Simulation summary

At the r²SCAN level, D023 ZrAl3 (+1% isotropic strain within the (001) plane) shows a density of states within about 0.2 eV of the Fermi level of 0.260 states/eV per atom, an energy relative to the unstrained cell of 2.941 meV/atom and a mean in-plane stress, positive in tension of 2.582 GPa.
According to PBE+D3(BJ), monoclinic Ag5CuIn2 [Pm] has a density of states within about 0.2 eV of the Fermi level of 0.318 states/eV per atom.
At the PBEsol level, Zn3Bi2 [Pn-3m] (at 1.5 GPa) (remark: doubtful) shows a density of states within about 0.2 eV of the Fermi level of 0.264 states/eV per atom.
At the PBEsol level, Mn4SnN4 [P-43m] (remark: doubtful) shows a density of states within about 0.2 eV of the Fermi level of 0.524 states/eV per atom, a spin polarisation near the Fermi level of 58.36 % and a largest spin moment on one atom of 2.722 μB.
According to PBEsol, tetragonal Co6PtPd [P4/mmm] (in the Co6PtNi lattice) has a density of states within about 0.2 eV of the Fermi level of 1.132 states/eV per atom, a spin polarisation near the Fermi level of -64.65 % and a largest spin moment on one atom of 1.692 μB.
According to PBE, FeSb2 [Pnnm] (remark: doubtful) has a density of states within about 0.2 eV of the Fermi level of 0.358 states/eV per atom.
At the r²SCAN level, hexagonal SrGa2 [P6/mmm] shows a density of states within about 0.2 eV of the Fermi level of 0.384 states/eV per atom and a mean Fermi velocity of 6.091 10⁵ m/s.
At the r²SCAN level, AgGa4 [P-6m2] shows a density of states within about 0.2 eV of the Fermi level of 0.308 states/eV per atom.
At the PBE level, monoclinic ordered Ge0.5Si1.5C3 [Cm] (+1% isotropic strain within the (001) plane) shows a density of states within about 0.2 eV of the Fermi level of 0.158 states/eV per atom, an energy relative to the unstrained cell of 2.107 meV/atom and a mean in-plane stress, positive in tension of 3.740 GPa.
According to r²SCAN, PtAu [Pm-3m] has a density of states within about 0.2 eV of the Fermi level of 0.698 states/eV per atom, a mean Fermi velocity of 4.595 10⁵ m/s, a shear modulus (Hill average) of 30.97 GPa, a Young's modulus (Hill average) of 88.43 GPa and a Poisson's ratio (Hill average) of 0.428.
According to rev-vdW-DF2, trigonal ZrTiNbN3 [P3m1] ([11-20], [0001] shear strain component = +5.4%) has a density of states within about 0.2 eV of the Fermi level of 0.398 states/eV per atom.
At the PBEsol level, hexagonal ordered Ta0.5Nb0.5C [P-6m2] shows a density of states within about 0.2 eV of the Fermi level of 0.452 states/eV per atom and a mean Fermi velocity of 5.913 10⁵ m/s.
At the AM05 level, hcp Ag [P6_3/mmc] (-1.5% isotropic strain within the (0001) plane) shows a density of states within about 0.2 eV of the Fermi level of 0.290 states/eV per atom and a mean Fermi velocity of 13.29 10⁵ m/s.
According to LDA, MnFe7 [P2/m] (+1% biaxial strain in the (001) plane) has a density of states within about 0.2 eV of the Fermi level of 1.101 states/eV per atom, a spin polarisation near the Fermi level of 42.66 % and a largest spin moment on one atom of 2.215 μB.
At the WC level, δ1-MoN (+1.5% isotropic strain within the (0001) plane) shows a density of states within about 0.2 eV of the Fermi level of 0.544 states/eV per atom and a mean Fermi velocity of 6.196 10⁵ m/s.
According to PBEsol, rhombohedral ordered Hf0.4Zr0.6N [R-3m] ([1-100] axis strained uniaxially by +2.4%) has a density of states within about 0.2 eV of the Fermi level of 0.343 states/eV per atom, an energy relative to the unstrained cell of 7.039 meV/atom and a uniaxial stress, positive in tension of 8.239 GPa.